Relaxed structures from a DFT study of the Se vacancy at the Zn core of the 30° Shockley partial in ZnSe (F-43m)

They can include metastable forms and reference structures, such as a clean host or a free molecule. Learned potentials proposed many of the starting structures, and made any amorphous part.

The defect in the dipole's cell (Se287Zn288), relaxed in r2SCAN:
575
Lattice="21.4935 -19.6491 0.9503 20.2659 19.6491 -1.1305 0 0 16.0278" pbc="T T T"
Se 11.005 9.385 -0.535
Zn 27.247 10.239 -0.521
Se 27.241 12.667 -0.486
Se 15.689 6.117 -0.374
Zn 24.957 6.968 -0.409
Se 17.986 9.387 -0.374
Se 24.94 9.406 -0.43
Zn 13.323 10.203 -0.442
Zn 20.3 10.208 -0.373
Se 13.339 12.686 -0.45
Se 20.311 12.662 -0.352
Zn 15.675 13.472 -0.365
Zn 22.63 13.495 -0.385
Zn 22.73 3.68 -0.258
Se 22.666 6.127 -0.345
Zn 18.001 6.928 -0.339
Se 22.662 15.943 -0.317
Zn 18.062 16.76 -0.273
Se 20.442 2.854 -0.237
Se 25.238 -0.429 -0.054
Zn 20.611 0.405 -0.076
Zn 13.692 0.39 -0.029
Se 16.161 -3.697 0.149
Se 23.119 -3.685 0.1
Zn 18.447 -2.867 0.088
Zn 25.428 -2.882 0.127
Se 30.2 -3.612 0.237
Se 13.914 -6.981 0.329
Se 27.865 -6.942 0.253
Zn 30.181 -6.113 0.327
Zn 11.543 -2.868 0.289
Zn 9.29 -6.156 0.539
Se 9.271 -3.742 0.612
Zn 32.547 -2.901 0.581
Se 37.214 -3.71 0.652
Zn 4.724 -2.861 0.748
Se 39.66 -0.425 0.799
Zn 37.375 0.407 0.843
Se 4.801 -0.41 0.856
Se 32.773 -0.416 0.86
Zn 2.536 0.422 0.953
Zn 9.389 0.275 1.052
Se 37.559 2.859 1.052
Zn 5.122 3.671 1.194
Zn 33.022 3.792 1.228
Se 33.062 6.204 1.267
Zn 30.732 0.641 1.402
Se 9.817 2.759 1.369
Se 30.721 3.004 1.391
Zn 7.518 6.896 1.401
Zn 28.456 6.919 1.38
Se 28.428 9.366 1.435
Se 12.164 6.048 1.539
Zn 26.088 13.497 1.532
Zn 12.172 3.537 1.595
Zn 26.196 3.704 1.642
Se 26.146 6.139 1.576
Zn 14.476 6.892 1.615
Se 14.485 9.373 1.57
Se 21.466 9.392 1.629
Zn 16.807 10.187 1.625
Zn 23.774 10.222 1.581
Se 16.829 12.654 1.638
Se 23.773 12.663 1.608
Se 16.957 2.852 1.732
Se 23.92 2.855 1.747
Se 19.187 6.123 1.671
Zn 21.491 6.943 1.658
Zn 19.155 13.475 1.655
Se 19.2 15.934 1.722
Zn 21.532 16.772 1.699
Zn 19.254 3.668 1.755
Se 21.786 -0.42 1.944
Se 28.69 -0.417 1.935
Zn 17.145 0.4 1.922
Zn 24.065 0.412 1.928
Se 14.879 -0.428 1.976
Se 24.248 -16.772 2.106
Zn 19.627 -15.949 2.128
Se 19.628 -3.683 2.101
Zn 14.97 -2.871 2.141
Zn 21.928 -2.872 2.089
Se 19.695 -13.498 2.205
Se 26.659 -13.507 2.226
Zn 22.024 -12.677 2.188
Se 22.04 -10.219 2.211
Zn 17.414 -9.39 2.248
Zn 24.364 -9.412 2.23
Se 17.383 -6.95 2.229
Se 24.353 -6.948 2.196
Zn 26.673 -6.152 2.242
Zn 19.689 -6.132 2.181
Se 26.637 -3.68 2.154
Zn 28.958 -2.888 2.199
Zn 15.118 -12.644 2.292
Se 29.016 -10.262 2.319
Se 15.102 -10.215 2.326
Zn 12.745 -6.143 2.333
Se 12.701 -3.725 2.285
Zn 31.334 -9.441 2.404
Se 31.347 -6.951 2.35
Zn 10.454 -9.408 2.471
Se 10.444 -6.986 2.523
Zn 33.682 -6.179 2.515
Se 33.727 -3.699 2.583
Zn 8.131 -2.833 2.625
Se 5.827 -3.724 2.734
Zn 36.079 -2.906 2.669
Se 36.227 -0.437 2.85
Zn 40.842 0.413 2.813
Se 1.364 -0.417 2.945
Zn 6.011 0.361 2.868
Zn 33.981 0.453 2.877
Se 8.221 -0.474 2.978
Zn 36.465 3.715 3.073
Se 6.261 2.835 3.198
Se 34.142 2.883 3.178
Zn 31.91 7.022 3.286
Zn 8.662 3.501 3.385
Zn 29.557 3.799 3.43
Se 8.67 6.031 3.409
Se 29.6 6.207 3.428
Zn 10.985 6.875 3.52
Se 10.999 9.369 3.471
Zn 27.261 10.215 3.453
Se 27.246 12.649 3.509
Se 13.434 2.801 3.639
Se 15.685 6.112 3.631
Zn 24.972 6.962 3.587
Se 17.983 9.386 3.632
Se 24.948 9.399 3.571
Zn 13.322 10.179 3.57
Zn 20.299 10.207 3.634
Se 13.346 12.657 3.575
Zn 15.677 13.46 3.646
Zn 22.628 13.493 3.621
Se 27.338 2.875 3.677
Zn 15.727 3.644 3.709
Zn 22.74 3.681 3.742
Se 22.676 6.128 3.66
Zn 17.998 6.925 3.666
Se 20.308 12.661 3.654
Se 22.66 15.941 3.692
Zn 18.067 16.755 3.738
Se 20.45 2.855 3.77
Se 11.442 -0.513 3.861
Se 18.325 -0.415 3.944
Se 25.246 -0.43 3.95
Zn 20.606 0.406 3.931
Zn 27.494 0.448 3.912
Zn 13.65 0.326 3.983
Se 20.757 -16.781 4.123
Zn 23.1 -15.955 4.111
Se 23.117 -3.686 4.107
Zn 18.443 -2.863 4.094
Zn 25.426 -2.889 4.134
Se 23.169 -13.495 4.188
Zn 18.565 -12.666 4.218
Zn 25.505 -12.689 4.223
Se 18.567 -10.219 4.245
Se 25.526 -10.221 4.238
Zn 20.884 -9.402 4.216
Se 20.86 -6.949 4.188
Zn 16.211 -6.124 4.233
Zn 23.173 -6.144 4.191
Se 16.154 -3.686 4.153
Se 30.199 -3.63 4.247
Se 16.245 -13.494 4.279
Zn 13.941 -9.39 4.338
Zn 27.858 -9.427 4.306
Se 13.914 -6.963 4.331
Se 27.861 -6.946 4.26
Zn 30.184 -6.132 4.337
Zn 11.56 -2.848 4.326
Se 11.628 -10.207 4.462
Zn 9.286 -6.143 4.545
Se 9.271 -3.735 4.608
Zn 32.549 -2.922 4.588
Se 37.222 -3.722 4.67
Zn 4.722 -2.863 4.758
Se 39.681 -0.431 4.813
Se 4.797 -0.412 4.878
Se 32.768 -0.424 4.869
Zn 37.406 0.41 4.865
Zn 2.532 0.419 4.963
Se 37.576 2.861 5.061
Zn 5.108 3.674 5.186
Zn 33.076 3.788 5.202
Se 33.069 6.204 5.269
Zn 30.737 0.653 5.413
Se 9.897 2.767 5.442
Se 30.751 3.021 5.449
Zn 7.511 6.907 5.378
Zn 28.423 7.008 5.448
Se 12.182 6.092 5.546
Se 28.417 9.431 5.466
Zn 26.1 13.496 5.526
Zn 12.205 3.608 5.593
Se 26.142 6.147 5.596
Zn 14.497 6.909 5.623
Se 14.492 9.384 5.588
Se 21.472 9.393 5.633
Zn 16.814 10.192 5.633
Zn 23.783 10.223 5.583
Se 23.782 12.666 5.612
Se 16.957 2.855 5.735
Zn 26.173 3.714 5.677
Se 19.191 6.124 5.676
Zn 21.496 6.943 5.661
Se 16.832 12.656 5.652
Zn 19.157 13.476 5.664
Se 19.2 15.933 5.736
Zn 21.53 16.772 5.708
Zn 10.272 0.278 5.769
Se 23.91 2.853 5.763
Zn 19.256 3.669 5.76
Se 21.787 -0.421 5.949
Zn 17.15 0.406 5.936
Zn 24.066 0.408 5.933
Se 14.884 -0.427 5.995
Se 28.704 -0.416 5.954
Se 24.24 -16.773 6.111
Zn 19.639 -15.949 6.138
Se 19.627 -3.682 6.105
Zn 21.926 -2.872 6.096
Se 19.703 -13.497 6.212
Se 26.654 -13.505 6.227
Zn 22.03 -12.676 6.197
Se 22.042 -10.218 6.219
Zn 24.366 -9.412 6.238
Se 17.383 -6.948 6.233
Se 24.353 -6.948 6.204
Zn 19.689 -6.131 6.188
Se 26.637 -3.68 6.161
Zn 14.983 -2.866 6.159
Zn 28.959 -2.902 6.209
Zn 15.124 -12.64 6.293
Se 29.014 -10.257 6.319
Se 15.104 -10.211 6.33
Zn 17.416 -9.388 6.253
Zn 26.674 -6.155 6.252
Zn 12.753 -6.149 6.347
Se 12.716 -3.731 6.303
Zn 31.337 -9.448 6.411
Se 31.349 -6.956 6.361
Zn 10.462 -9.393 6.479
Se 10.448 -6.974 6.528
Zn 33.683 -6.183 6.528
Se 33.726 -3.701 6.597
Zn 8.163 -2.863 6.643
Se 5.845 -3.717 6.737
Zn 36.079 -2.909 6.68
Zn 40.843 0.413 6.831
Se 8.211 -0.444 6.904
Se 36.226 -0.438 6.856
Zn 5.979 0.436 6.874
Zn 33.981 0.453 6.896
Se 1.361 -0.418 6.957
Zn 36.477 3.716 7.076
Se 6.272 2.879 7.195
Se 34.149 2.885 7.186
Zn 31.911 7.03 7.278
Zn 8.671 3.621 7.373
Se 8.664 6.104 7.405
Zn 29.569 3.804 7.479
Se 29.602 6.213 7.453
Zn 10.998 6.891 7.536
Se 11.004 9.383 7.485
Zn 27.246 10.248 7.481
Se 27.242 12.674 7.525
Se 13.446 2.833 7.644
Se 15.69 6.118 7.641
Zn 24.968 6.966 7.604
Se 17.988 9.388 7.639
Se 24.946 9.403 7.584
Zn 13.323 10.196 7.586
Zn 20.303 10.208 7.638
Se 13.341 12.677 7.599
Zn 22.633 13.494 7.625
Se 27.349 2.88 7.698
Zn 15.749 3.654 7.721
Se 22.675 6.128 7.671
Zn 18.003 6.928 7.673
Se 20.313 12.661 7.66
Zn 15.676 13.465 7.658
Se 22.664 15.941 7.695
Zn 18.063 16.757 7.749
Se 20.452 2.856 7.78
Zn 22.74 3.682 7.761
Se 11.451 -0.464 7.94
Zn 20.62 0.408 7.944
Zn 27.492 0.451 7.936
Se 18.339 -0.414 7.953
Se 25.247 -0.428 7.956
Zn 13.693 0.393 7.985
Se 20.766 -16.78 8.134
Zn 23.107 -15.953 8.122
Se 23.116 -3.684 8.114
Zn 18.452 -2.862 8.104
Zn 25.425 -2.887 8.143
Se 23.174 -13.493 8.198
Zn 18.572 -12.663 8.223
Zn 25.512 -12.691 8.233
Se 25.529 -10.222 8.247
Zn 20.886 -9.399 8.222
Se 20.861 -6.947 8.195
Zn 16.218 -6.127 8.24
Zn 23.174 -6.142 8.198
Se 16.165 -3.689 8.163
Se 16.251 -13.492 8.282
Se 18.569 -10.217 8.252
Zn 13.947 -9.392 8.343
Zn 27.862 -9.435 8.317
Se 13.921 -6.966 8.342
Se 27.862 -6.95 8.269
Zn 30.183 -6.128 8.345
Se 30.199 -3.626 8.256
Zn 11.544 -2.864 8.302
Se 11.63 -10.201 8.469
Zn 9.292 -6.15 8.551
Se 9.272 -3.736 8.625
Zn 32.552 -2.912 8.602
Se 37.216 -3.716 8.686
Zn 4.726 -2.864 8.758
Se 39.67 -0.428 8.826
Se 4.802 -0.413 8.869
Se 32.78 -0.419 8.889
Zn 37.389 0.407 8.882
Zn 2.538 0.422 8.967
Zn 9.388 0.276 9.065
Se 37.584 2.86 9.065
Zn 5.122 3.673 9.209
Zn 33.1 3.81 9.198
Se 33.08 6.215 9.261
Se 9.816 2.76 9.383
Zn 7.519 6.9 9.417
Zn 30.746 0.61 9.49
Se 30.785 2.994 9.5
Zn 28.42 7.024 9.463
Se 28.417 9.441 9.481
Zn 26.09 13.499 9.545
Zn 12.172 3.538 9.608
Se 12.164 6.049 9.554
Se 26.147 6.147 9.612
Zn 14.477 6.891 9.631
Se 14.489 9.371 9.593
Se 21.468 9.393 9.641
Zn 16.811 10.186 9.64
Zn 23.776 10.225 9.593
Se 23.775 12.665 9.621
Se 16.959 2.854 9.745
Zn 26.183 3.712 9.704
Se 19.189 6.124 9.683
Zn 21.491 6.945 9.67
Se 16.835 12.652 9.658
Zn 19.159 13.474 9.669
Se 19.205 15.932 9.741
Zn 21.536 16.772 9.713
Se 23.922 2.854 9.78
Zn 19.255 3.67 9.768
Zn 17.148 0.403 9.936
Se 14.881 -0.424 9.99
Se 21.805 -0.415 9.963
Se 28.687 -0.415 9.968
Zn 24.092 0.406 9.959
Se 24.249 -16.771 10.121
Zn 19.647 -15.947 10.145
Se 19.634 -3.678 10.116
Zn 21.935 -2.868 10.108
Se 19.703 -13.495 10.221
Se 26.66 -13.505 10.241
Zn 22.031 -12.673 10.204
Se 22.043 -10.216 10.226
Zn 24.366 -9.409 10.244
Se 17.388 -6.944 10.243
Se 24.353 -6.945 10.21
Zn 19.694 -6.127 10.197
Se 26.63 -3.677 10.168
Zn 14.974 -2.866 10.155
Zn 28.951 -2.897 10.216
Zn 15.142 -12.633 10.295
Se 29.018 -10.257 10.336
Se 15.109 -10.207 10.337
Zn 17.422 -9.383 10.261
Zn 12.751 -6.133 10.346
Zn 26.673 -6.149 10.256
Se 12.704 -3.716 10.3
Zn 31.336 -9.432 10.422
Se 31.346 -6.938 10.374
Zn 10.463 -9.385 10.486
Se 10.448 -6.968 10.539
Zn 33.672 -6.139 10.549
Se 33.697 -3.646 10.642
Zn 8.133 -2.83 10.64
Se 5.829 -3.721 10.747
Zn 36.062 -2.9 10.692
Zn 40.849 0.414 10.836
Se 36.201 -0.429 10.877
Zn 6.012 0.362 10.88
Se 8.222 -0.471 10.992
Se 1.369 -0.417 10.962
Zn 33.937 0.414 11
Zn 36.51 3.726 11.079
Se 6.262 2.837 11.212
Se 34.174 2.88 11.165
Zn 29.451 3.889 11.311
Zn 31.936 7.036 11.263
Zn 8.663 3.504 11.399
Se 8.672 6.035 11.423
Se 29.618 6.238 11.478
Zn 10.987 6.881 11.534
Se 11.001 9.376 11.486
Zn 27.243 10.243 11.502
Se 27.241 12.67 11.536
Se 15.686 6.11 11.644
Zn 24.959 6.972 11.615
Se 17.986 9.384 11.646
Se 24.94 9.407 11.591
Zn 13.321 10.192 11.585
Zn 20.301 10.207 11.647
Se 13.346 12.674 11.591
Zn 22.631 13.495 11.634
Se 13.434 2.801 11.652
Se 27.366 2.859 11.742
Zn 15.726 3.642 11.722
Se 22.668 6.13 11.676
Zn 17.998 6.924 11.678
Se 20.313 12.661 11.668
Zn 15.68 13.468 11.661
Se 22.664 15.942 11.706
Se 20.447 2.855 11.785
Zn 22.733 3.685 11.77
Zn 18.065 16.757 11.751
Se 11.441 -0.512 11.876
Zn 20.61 0.407 11.945
Se 18.328 -0.415 11.957
Se 25.29 -0.411 11.98
Zn 13.65 0.326 11.997
Zn 27.575 0.409 12.034
Se 20.764 -16.779 12.145
Zn 23.106 -15.952 12.128
Se 23.129 -3.676 12.124
Zn 18.446 -2.862 12.109
Se 23.173 -13.491 12.205
Zn 18.576 -12.658 12.233
Zn 25.509 -12.683 12.238
Zn 20.889 -9.396 12.231
Se 20.867 -6.943 12.204
Zn 16.214 -6.123 12.247
Zn 23.181 -6.135 12.208
Se 16.156 -3.684 12.167
Zn 25.438 -2.871 12.161
Se 16.25 -13.486 12.294
Se 18.571 -10.213 12.26
Se 25.531 -10.213 12.253
Zn 13.947 -9.385 12.347
Zn 27.861 -9.413 12.321
Se 13.916 -6.96 12.345
Se 27.865 -6.929 12.275
Se 30.184 -3.591 12.265
Zn 11.561 -2.845 12.342
Zn 30.183 -6.095 12.356
Se 11.631 -10.201 12.475
Zn 9.287 -6.138 12.565
Se 9.271 -3.73 12.625
Zn 32.483 -2.718 12.61
Se 37.22 -3.715 12.686
Zn 4.724 -2.861 12.772
Se 39.673 -0.427 12.828
Se 4.801 -0.411 12.893
Se 32.475 -0.165 12.881
Zn 37.395 0.409 12.882
Zn 2.536 0.421 12.979
Se 37.572 2.864 13.086
Zn 5.111 3.678 13.201
Zn 33.369 3.875 13.189
Se 33.041 6.215 13.279
Zn 7.513 6.914 13.392
Se 9.898 2.767 13.456
Zn 28.421 6.998 13.525
Se 28.415 9.418 13.491
Zn 12.205 3.609 13.606
Se 12.183 6.093 13.559
Se 26.134 6.15 13.611
Zn 14.498 6.91 13.635
Se 14.495 9.385 13.596
Se 21.467 9.395 13.649
Zn 16.816 10.193 13.646
Zn 23.775 10.229 13.603
Se 23.779 12.671 13.629
Zn 26.095 13.505 13.553
Zn 30.623 1.604 13.71
Se 16.952 2.853 13.749
Se 19.185 6.123 13.69
Zn 21.488 6.946 13.679
Se 16.836 12.657 13.663
Zn 19.16 13.477 13.677
Se 19.203 15.934 13.746
Zn 21.532 16.774 13.721
Zn 10.272 0.279 13.784
Se 23.912 2.853 13.776
Zn 19.249 3.669 13.773
Zn 26.176 3.719 13.754
Zn 17.147 0.403 13.948
Se 14.882 -0.43 14.008
Se 21.789 -0.42 13.961
Se 28.876 -0.281 14.011
Zn 24.071 0.406 13.952
Se 24.243 -16.771 14.129
Se 19.629 -3.683 14.12
Zn 21.929 -2.871 14.112
Zn 19.639 -15.945 14.158
Se 19.703 -13.493 14.229
Se 26.657 -13.501 14.241
Zn 22.032 -12.67 14.212
Se 22.048 -10.211 14.234
Se 17.382 -6.95 14.248
Se 24.369 -6.931 14.218
Zn 19.689 -6.131 14.203
Se 26.67 -3.636 14.179
Zn 14.981 -2.869 14.174
Zn 28.983 -2.777 14.225
Zn 15.127 -12.635 14.307
Se 15.098 -10.212 14.343
Se 29.019 -10.248 14.332
Zn 17.416 -9.39 14.268
Zn 24.373 -9.398 14.252
Zn 26.69 -6.118 14.266
Se 12.714 -3.736 14.318
Zn 31.34 -9.432 14.423
Se 31.349 -6.937 14.371
Zn 12.751 -6.154 14.363
Zn 10.457 -9.402 14.502
Se 10.447 -6.983 14.543
Zn 33.671 -6.124 14.519
Se 33.698 -3.626 14.568
Zn 8.163 -2.862 14.66
Zn 36.064 -2.883 14.683
Se 5.843 -3.71 14.756
Zn 33.889 0.432 14.819
Zn 40.843 0.415 14.841
Se 8.212 -0.443 14.92
Se 36.17 -0.413 14.852
Zn 5.98 0.437 14.889
Se 1.361 -0.416 14.969
Zn 29.766 3.511 15.122
Zn 36.451 3.71 15.098
Se 6.274 2.88 15.209
Se 34.092 2.873 15.212
Zn 31.858 6.99 15.328
Zn 8.672 3.622 15.387
Se 29.629 6.005 15.392
Se 8.665 6.104 15.417
Zn 10.999 6.892 15.548
Se 13.444 2.831 15.657
Se 27.405 2.884 15.692
Zn 15.747 3.653 15.736
Zn 27.48 0.449 15.876
Se 11.45 -0.468 15.954
Se 18.331 -0.419 15.964
Zn 23.105 -15.951 16.137
Se 20.763 -16.779 16.151
Se 23.174 -13.492 16.212
Zn 18.561 -12.668 16.237
Zn 25.512 -12.688 16.246
Zn 20.882 -9.402 16.236
Se 20.861 -6.949 16.209
Zn 23.174 -6.142 16.211
Se 16.233 -13.497 16.299
Se 18.564 -10.221 16.266
Se 25.531 -10.219 16.26
Zn 27.863 -9.428 16.329
Zn 16.21 -6.135 16.255
Zn 13.934 -9.409 16.363
Se 11.62 -10.237 16.481
